When the (110) surface of antifluorite Mg2Ge [Fm-3m] (11.2 Å film) is calculated with rSCAN (remark: doubtful: it includes the strain energy of another functional's geometry), the surface energy per unit area is 0.87 J/m^2.

We ran PBEsol on a (110)-oriented Fe$_4$CoSi surface [P4/mmm] (7.9 Å thick film) and found that its surface energy per unit area is 2.48 J/m^2.

When a (11$\bar{2}$0)-oriented ZrFeSb surface [P6$_3$mc] (6.5 Å thick film) is calculated with MACE-MPA-0 (machine-learned potential), the surface energy per unit area is 1.35 J/m^2.

We ran r2SCAN on a (110)-oriented Sn$_2$OFBr surface [Cmme] (7.7 Å thick film) and found that its surface energy per unit area is 0.20 J/m^2.

We ran HSE06 on a (100)-oriented ZrNi$_2$Cu surface [I4/mmm] (3.8 Å thick film) (remark: doubtful: it includes the strain energy of another functional's geometry) and found that its surface energy per unit area is 2.04 J/m^2.

We ran PBEsol on a (010)-oriented Hf$_2$CuGe$_2$ surface [C2/m] (3.8 Å thick film) and found that its surface energy per unit area is 1.92 J/m^2.

We ran MS0 on a (100)-oriented BaZnAlSi$_2$ surface [I$\bar{4}$m2] (4.4 Å thick film) (remark: doubtful: it includes the strain energy of another functional's geometry) and found that its surface energy per unit area is 0.71 J/m^2.

We ran PBEsol on a (0001)-oriented Y$_2$Se$_3$ surface [R$\bar{3}$c] (9.6 Å thick film) and found that its surface energy per unit area is 0.15 J/m^2.

We ran PET-MAD-S 1.6+D3(BJ) (machine-learned potential) on a (010)-oriented Cd$_5$S$_3$Se$_2$ surface [Cm] (8.4 Å thick film) and found that its surface energy per unit area is 0.52 J/m^2.

When a (110)-oriented Y$_4$CN surface [Imma] (7.5 Å thick film) is calculated with r2SCAN, the surface energy per unit area is 0.97 J/m^2.

We ran r2SCAN on a (001)-oriented KHSe$_3$ surface [P$\bar{1}$] (18.9 Å thick film) (remark: doubtful: it includes the strain energy of another functional's geometry) and found that its surface energy per unit area is 0.16 J/m^2.

We ran PBEsol on a (110)-oriented CrMoAs$_2$ surface [Pmc2$_1$] (8.7 Å thick film) (remark: doubtful) and found that its surface energy per unit area is 1.47 J/m^2.

We ran HSE06 on a (010)-oriented TaPd$_2$ surface [Immm] (7.7 Å thick film) (remark: doubtful: it includes the strain energy of another functional's geometry) and found that its surface energy per unit area is 2.57 J/m^2.

When a (100)-oriented MnGe$_2$ surface [I4/mcm] (11.7 Å thick film) is calculated with HSE06 (remark: doubtful: it includes the strain energy of another functional's geometry), the surface energy per unit area is 0.76 J/m^2.

When the (110) surface of Sc4FeZn3 [P4/mmm] (11.3 Å film) is calculated with HSE06 (remark: doubtful: it includes the strain energy of another functional's geometry), the surface energy per unit area is 1.15 J/m^2.

When a (110)-oriented TaCu$_2$Al surface [P4mm] (9.9 Å thick film) is calculated with HISS (remark: doubtful: it includes the strain energy of another functional's geometry), the surface energy per unit area is 2.14 J/m^2.

We ran r2SCAN on a (010)-oriented TiMo surface [Pmmn] (14.1 Å thick film) and found that its surface energy per unit area is 2.70 J/m^2.

When a (10$\bar{1}$0)-oriented Sc$_6$AgTe$_2$ surface [P$\bar{6}$2m] (6.7 Å thick film) is calculated with rev-vdW-DF2 (remark: doubtful: it includes the strain energy of another functional's geometry), the surface energy per unit area is 1.06 J/m^2.

We ran PET-OMat-S (machine-learned potential) on a (101)-oriented Hf$_4$FePt surface [P4/mcc] (4.2 Å thick film) and found that its surface energy per unit area is 1.69 J/m^2.

When a (10$\bar{1}$0)-oriented YSc$_2$S$_3$ surface [P$\bar{3}$m1] (12.9 Å thick film) is calculated with HSEsol+SOC (remark: doubtful: it includes the strain energy of another functional's geometry), the surface energy per unit area is 1.25 J/m^2.

When a (010)-oriented YScIn$_2$N$_4$ surface [P2$_1$/m] (5.0 Å thick film) is calculated with HSE06, the surface energy per unit area is 2.09 J/m^2.

We ran BEEF-vdW on a (110)-oriented Sc$_3$Rh$_2$Ag surface [P4/mmm] (9.0 Å thick film) (remark: doubtful: it includes the strain energy of another functional's geometry) and found that its surface energy per unit area is 1.33 J/m^2.

We ran PBEsol on the (101) surface of V5W4Cr [P4/mmm] (11.8 Å film) and found that its surface energy per unit area is 3.60 J/m^2.

When a (11$\bar{2}$0)-oriented ScZrCu$_4$Ga$_2$ surface [P$\bar{6}$m2] (4.2 Å thick film) is calculated with BEEF-vdW (remark: doubtful: it includes the strain energy of another functional's geometry), the surface energy per unit area is 1.33 J/m^2.